## Nb2Mo8CuPtAl4 [Cm]
PET-OMAD-S (machine-learned potential) results
bulk modulus K: 202 GPa